Crystal & Space group & Case & Theory & Remark & Result \\
\hline
Ti$_4$SiC$_2$S & #187 & - & DFT (PBEsol) & - & ΔE$_f$ -1.14 eV per atom \\
Cs$_2$BaSrTe$_2$F$_2$ & #99 & - & SevenNet-0 (machine-learned potential) & - & ΔE$_f$ -2.09 eV per atom \\
K$_2$MgH$_4$ (001) & #139 & film thickness 13.4 Å & DFT (PBEsol) & - & computed E$_{gap}$ 2.95 eV \\
Y$_4$Co$_2$InGa$_3$ & #8 & - & DFT (PBEsol) & - & average DOS within approximately ±0.4 eV of the Fermi level 0.770 states/eV per atom \\
Hf$_4$GaAsN$_2$ & #187 & - & DFT (PBEsol) & without LO-TO splitting & maximum zone-center phonon frequency (no LO-TO splitting) 517 1/cm \\
FePt8 & I4/mmm & (110) surface, 11.7 Å film & DFT (PBEsol) & - & average DOS within approximately ±0.2 eV of the Fermi level 1.080 states/eV per atom; DOS spin polarization near E$_F$ -0.15 %; maximum site-projected spin moment 3.283 Bohr magnetons \\
Sr$_2$SnGe$_2$ & #127 & neutral Ge antisite on the Sn site, 30-atom host supercell, chemical potentials taken from the elemental phases & optB88-vdW & doubtful: it includes the strain energy of another functional's geometry & E$_{form}$ 0.27 eV \\
BaSr$_2$Ga$_2$Al$_3$ & #194 & Hg substitutional on Ga, on 1 of 8 sublattice sites & optB88-vdW & doubtful: it includes the strain energy of another functional's geometry & substitution energy 0.16 eV \\
CaLa$_4$Zn$_5$ & #123 & - & r2SCAN meta-GGA & - & ΔE$_f$ -0.31 eV per atom \\
Ba$_2$Pd$_6$SiP & #166 & neutral Si antisite on the Pd site, supercell of 30 atoms & DFT (PBEsol) & - & average DOS within approximately ±0.4 eV of the Fermi level 0.382 states/eV per atom \\
V$_3$B$_2$ & #127 & In substitutional on vanadium (6-fold site), on 1 of 18 sublattice sites & rVV10 & doubtful: it includes the strain energy of another functional's geometry & substitution energy 5.16 eV \\
Ga$_7$BAs$_4$Sb$_4$ & #1 & neutral Ga-site vacancy (site 1 of 7), supercell of 32 atoms & DFT (PBEsol) & - & computed electronic gap between occupied and empty levels 0.000 eV \\
ScPd$_2$Zn$_3$ & #191 & - & WC & - & average DOS within approximately ±0.4 eV of the Fermi level 0.546 states/eV per atom \\
Y3AlN & Cmcm & (110) surface, 13.6 Å film & r2SCAN meta-GGA & - & computed E$_{gap}$ 0.00 eV \\
HfZrIr$_4$Zn$_2$ & #123 & Ti substitutional on Zr, on 1 of 4 sublattice sites & r2SCAN+SOC & doubtful: it includes the strain energy of another functional's geometry & substitution energy -0.16 eV \\
Ga$_3$AlN$_3$P & #6 & O substitutional on N (site 1 of 3), on 1 of 12 sublattice sites & r2SCAN meta-GGA & - & substitution energy -0.95 eV \\
Cs$_2$NiPdC$_4$N$_4$Br$_2$ & #139 & - & HSE06 hybrid DFT & - & maximum site-projected spin moment 1.607 Bohr magnetons \\
Ta$_5$MoMn$_2$Ga$_4$C$_4$ & #8 & two solute atoms near each other & DFT (PBEsol) & - & average DOS within approximately ±0.4 eV of the Fermi level 0.485 states/eV per atom; DOS spin polarization near E$_F$ -5.58 %; M$_{tot}$ per cell 4.31 Bohr magnetons; maximum site-projected spin moment 1.139 Bohr magnetons \\
Cd$_4$Zn$_2$Se$_5$Te & #8 & neutral Zn-site vacancy (next to 3 Se and 1 Te), supercell of 36 atoms & MS0 & doubtful: the moment doesn't fit the electron count, so bands are partly filled on this k-mesh & M$_{tot}$ per cell 1.066 Bohr magnetons; maximum site-projected spin moment 0.285 Bohr magnetons \\
MgZn$_4$O$_5$ & #71 & - & DFT-LDA & doubtful & harmonic mean of the directional hole effective masses 1.020 m_e \\
TaNb$_2$WP$_4$ & #25 & - & AM05 & doubtful: the average over energy may be far from the value at the Fermi level itself, and can even change the other way & average DOS within approximately ±0.4 eV of the Fermi level 0.332 states/eV per atom \\
Cu$_2$Ge$_3$O$_8$ & #12 & - & HLE16 & not the ground state & maximum site-projected spin moment 0.492 Bohr magnetons \\
CuAsSe$_2$ & #62 & 2D sheet, 2 ML & DFT-LDA & - & work function Φ 4.77 eV \\
Cd$_4$FeOSe$_4$ & #82 & neutral Cd-site vacancy, 30-atom host supercell, chemical potentials taken from the elemental phases & DFT-LDA & doubtful: it includes the strain energy of another functional's geometry & E$_{form}$ 1.72 eV \\